{"compound": "wurtzite InN", "space_group": "P63mc", "system": "(11-20) surface, 7.2 Å film", "measured": "InN (P63mc): electron affinity = 5.8 eV (approximate value)", "method": "PBEsol+D3", "electron affinity (EA) [eV]": 4.75}
{"compound": "(11-20) BeGeAs2 surface", "space_group": "R3m", "system": "7.6 Å film", "method": "LDA", "ionization energy [eV]": 5.15}
{"compound": "AgCl", "system": "slab cut parallel to the (001) plane, about 11 Å thick, with Cu for the outermost Ag", "method": "PBE+D3", "electron affinity (EA) [eV]": 4.89}
{"compound": "Mo2S3Se", "space_group": "P21/m", "system": "free-standing 2D crystal, 2 layers", "method": "rev-vdW-DF2", "remark": "doubtful", "electron effective mass [mₑ]": 0.64}
{"compound": "(010) Ge2STe surface", "space_group": "Cm", "system": "8.1 Å film", "method": "HSE03", "ionization energy [eV]": 5.23}
{"compound": "Ni2AuIn2", "space_group": "P3m1", "method": "MACE-MPA-0 (machine-learned potential)", "GH [GPa]": 38.07, "Hill Young's modulus EH [GPa]": 101.6, "elastic stiffness c11 [GPa]": 148.0, "elastic stiffness c12 [GPa]": 90.94, "elastic stiffness c13 [GPa]": 58.87, "elastic stiffness c33 [GPa]": 205.2}
{"compound": "WMoSe3Te", "space_group": "P3m1", "system": "In_W, 1 in 4", "method": "PBE+D3(BJ)", "substitutional energy [eV]": 3.45}
{"compound": "MgIn2", "system": "slab cut parallel to the (010) plane, about 9 Å thick ({001} on the underlying tetragonal axes)", "method": "PBEsol+D3", "vacuum work function [eV]": 4.00}